Computed values

We ran r2SCAN+rVV10 on V(110) on an Al-ended Ti₂AlC(0001) substrate and found that its work of separation is 3.90 J m-2, its min(W_sep, 2γ_metal) is 3.90 J m-2, its Young's contact angle is 70 degrees and its interlayer distance at the interface is 2.11 Å. We ran r2SCAN+rVV10 on Fm-3m HfN(100) on Pm-3m CsCl(110) (remark: this method failed a lab check: work of separation) and found that its work of separation is 0.46 J m-2. We ran r2SCAN+rVV10 on a ZnSnF₆(011̄2)/ScAlN₂(010) [wurtzite (10-10)] stack and found that its work of separation is 0.79 J m-2, its shortest nearest-neighbor distance across the interface is 2.08 Å and its interface dipole (ID) is 1.94 eV. When a tetragonal YSi₂(101)/BaAgSb(101̄2) stack is calculated with r2SCAN+rVV10 (remark: this method failed a lab check: work of separation), the work of separation is 1.13 J m-2. When a Ti₅Si₃(101̄0)/AgCoO₂(0001) stack is calculated with r2SCAN+rVV10 (remark: this method failed a lab check: work of separation), the work of separation is 2.92 J m-2. When a Pd₂Si(112̄1)/Ag(111) stack is calculated with r2SCAN+rVV10, the work of separation is 2.39 J m-2, the shortest nearest-neighbor distance across the interface is 2.49 Å and the contact potential difference Φ(Pd₂Si) − Φ(Ag) is 0.55 eV. When a Cu₂GeTe₃(121)/FePt(101) stack is calculated with r2SCAN+rVV10, the work of separation is 1.76 J m-2, the shortest nearest-neighbor distance across the interface is 2.43 Å and the contact potential difference Φ(Cu₂GeTe₃) − Φ(FePt) is -0.37 eV. When a Ta₃B₂(110)/TmTl(110) stack is calculated with r2SCAN+rVV10, the work of separation is 3.21 J m-2, the shortest nearest-neighbor distance across the interface is 2.99 Å and the contact potential difference Φ(Ta₃B₂) − Φ(TmTl) is 1.01 eV. We ran r2SCAN+rVV10 on a Ta₃B₂(100)/CdTe(110) stack (remark: this method failed a lab check: work of separation) and found that its work of separation is 1.75 J m-2. We ran r2SCAN+rVV10 on a rock-salt NbN(100)/Hf₅Al₃N(101̄0) stack and found that its work of separation is 2.63 J m-2, its shortest nearest-neighbor distance across the interface is 1.83 Å and its contact potential difference Φ(NbN) − Φ(Hf₅Al₃N) is -1.68 eV. We ran r2SCAN+rVV10 on an AlInP₂(112) [zincblende (110)]/KHgF₃(110) stack and found that its work of separation is 1.79 J m-2, its shortest nearest-neighbor distance across the interface is 1.64 Å and its interface dipole (ID) is -0.27 eV. We ran r2SCAN+rVV10 on Sn(100) on a Ti-ended Ti₂GaC(0001) substrate and found that its work of separation is 3.37 J m-2, its min(W_sep, 2γ_metal) is 1.19 J m-2, its Young's contact angle is 0 degrees and its interlayer distance at the interface is 2.32 Å.